DFT results

[B3LYP-D4/C-PCM with 12 explicit outer waters] aqueous [Ge(C4H4O6)(H2O)], trigonal pyramidal, singlet, ligand bound by 1 alcohol O and 1 carboxyl O, protonated at alcohol O and carboxyl O; ligand, in any protonation state: L-tartrate: average Ge–O_alc distance = 1.888 Å, average bond distance between Ge and the carboxyl O of the ligand = 1.980 Å, d_avg(Ge–OH₂) = 2.082 Å, nHB donated to outer-shell waters = 3, no. of H-bonds accepted from outer H₂O = 5